cubic AlRu (Pm-3m, cubic), freestanding 0.43 nm thick membrane with (111) surface orientation, made, thickness 5 atomic layers, two Al-terminated surfaces, T = 300 K, I ∥ [1-21] by PBEsol on rescaled r2SCAN geometries (remark: not checked against measurements; functionals differ widely on its moments) → width-normalized ballistic conductance at ΔEF = -0.2 eV 4.56 G₀/nm, width-normalized ballistic conductance at ΔEF = -0.1 eV 4.23 G₀/nm, width-normalized ballistic conductance at ΔEF = +0.1 eV 5.23 G₀/nm, width-normalized ballistic conductance at ΔEF = +0.2 eV 5.61 G₀/nm
hexagonal Ru (P63/mmc, hexagonal), freestanding 0.21 nm thick membrane with (0001) surface orientation, made, conduction along [1-100] at 300 K, thickness of 1 atomic plane by DFT-r2SCAN (remark: not checked against measurements; magnetic here, unlike the bulk, perhaps spuriously) → ballistic conductance per unit width 8.05 G₀/nm, area-specific ballistic conductance G_bal/A 2.93 ×10¹⁵ S/m², ballistic conductance per unit area relative to bulk 2.08, conductivity ratio σ/σ_bulk assuming equal, constant relaxation times 2.66, majority-spin fraction of the ballistic conductance 36 %
tetragonal NbAs (I41md, tetragonal), freestanding 1.21 nm thick membrane with (100) surface orientation, made, d = 7 ML, current parallel to [010], T = 300 K by PBEsol + non-self-consistent spin-orbit coupling on rescaled r2SCAN geometries (remark: not checked against measurements; functionals differ widely on its moments) → ballistic conductance per unit width 3.98 G₀/nm, area-specific ballistic conductance G_bal/A 0.256 ×10¹⁵ S/m², ballistic conductance per unit area relative to bulk 5.52, conductivity ratio σ/σ_bulk assuming equal, constant relaxation times 2.19
cubic Ir (Fm-3m, cubic), freestanding 1.78 nm thick membrane with (111) surface orientation, made, slab of 8 atomic layers, ordered O adlayer (7.8 atoms/nm²) on the top surface, 300 K, transport along [1-21] by RPBE on rescaled r2SCAN geometries (remark: not checked against measurements) → ballistic conductance per unit width 32.6 G₀/nm, area-specific ballistic conductance G_bal/A 1.41 ×10¹⁵ S/m², ballistic conductance per unit area relative to bulk 0.712, conductivity ratio σ/σ_bulk assuming equal, constant relaxation times 0.525, ballistic conductance normalised by that of the bare film for the same transport direction 0.858
cubic Mo (Im-3m, cubic), freestanding 1.12 nm thick membrane with (110) surface orientation, made, slab of 5 atomic layers, ordered N adlayer (7.1 atoms/nm²) on the top surface, 300 K, transport along [001] by DFT-r2SCAN (remark: not checked against measurements) → width-normalized ballistic conductance at ΔEF = -0.2 eV 14.1 G₀/nm, width-normalized ballistic conductance at ΔEF = -0.1 eV 13.7 G₀/nm, width-normalized ballistic conductance at ΔEF = +0.1 eV 11.1 G₀/nm, width-normalized ballistic conductance at ΔEF = +0.2 eV 12.1 G₀/nm
cubic W (Im-3m, cubic), freestanding 2.92 nm thick membrane with (110) surface orientation, made, d = 13 ML, current parallel to [1-1-1], T = 300 K by DFT-r2SCAN (remark: not checked against measurements) → ballistic conductance per unit width 34.7 G₀/nm, area-specific ballistic conductance G_bal/A 0.921 ×10¹⁵ S/m², ballistic conductance per unit area relative to bulk 1.10, conductivity ratio σ/σ_bulk assuming equal, constant relaxation times 0.945
cubic Rh (Fm-3m, cubic), freestanding 1.14 nm thick membrane with (100) surface orientation, made, slab of 6 atomic layers, ordered N adlayer (6.9 atoms/nm²) on the top surface, 300 K, transport along [001] by PBEsol on rescaled r2SCAN geometries (remark: not checked against measurements) → ballistic conductance per unit width 23.1 G₀/nm, area-specific ballistic conductance G_bal/A 1.58 ×10¹⁵ S/m², ballistic conductance per unit area relative to bulk 0.660, conductivity ratio σ/σ_bulk assuming equal, constant relaxation times 0.384, ballistic conductance normalised by that of the bare film for the same transport direction 0.820
cubic CoSi2 (Fm-3m, cubic), freestanding 4.91 nm thick membrane with (111) surface orientation, made, [10-1] transport at 300 K, 48 atomic layers, two Si-terminated surfaces with an as-cut outer Si–Co interlayer distance of 0.77 Å by PBEsol on rescaled r2SCAN geometries (remark: not checked against measurements) → width-normalized ballistic conductance at ΔEF = -0.2 eV 51.9 G₀/nm, width-normalized ballistic conductance at ΔEF = -0.1 eV 49.2 G₀/nm, width-normalized ballistic conductance at ΔEF = +0.1 eV 44.5 G₀/nm, width-normalized ballistic conductance at ΔEF = +0.2 eV 41.8 G₀/nm